Within r2SCAN, CdTlSbBr<sub>6</sub>(11-20) in P312 (film 14.3 angstroms in thickness) is found to have an ionization energy of 6.71 eV.
Within r2SCAN, neutral v<sub>Ga</sub> (site 2 of 2) in Al<sub>6</sub>Ga<sub>3</sub>Ag<sub>2</sub> in R-3m (44-site supercell) is found to have an electronic density of states near the Fermi level (within about 0.4 eV) of 0.351 states/eV per atom.